{"compound": "one F atom replacing one O atom in a-InGaZnO4 cooled at a rate of 270 K ps⁻¹", "method": "DD-PBE0", "remark": "a learned potential made the glass; not checked against measurements; the sites that gave a value needn't be typical", "standard deviation over sites of the Fermi level, counted upwards from the conduction band minimum, at which the ion takes two electrons and parts into a neutral O vacancy and a distant ion (charge +1) [eV]": 0.21}
{"compound": "one F atom replacing one O atom in amorphous In-Ga oxide (In:Ga atomic ratio 3:1)", "method": "DD-PBE0", "remark": "a learned potential made the glass; not checked against measurements; the sites that gave a value needn't be typical; some of the neutral vacancies are shallow in r2SCAN, and may ionise in a larger cell", "standard deviation over sites of the Fermi level, counted upwards from the conduction band minimum, at which the ion takes two electrons and parts into a neutral O vacancy and a distant ion (charge +1) [eV]": 0.20}
{"compound": "Cl on O's site in amorphous In-Ga-Zn oxide (In:Ga:Zn = 4:2:3)", "method": "r2SCAN", "remark": "a learned potential made the glass; not checked against measurements; some of the neutral vacancies are shallow in r2SCAN, and may ionise in a larger cell", "standard deviation over sites of the Fermi level, counted upwards from the conduction band minimum, at which the ion takes two electrons and parts into a neutral O vacancy and a distant ion (charge +1) [eV]": 0.21}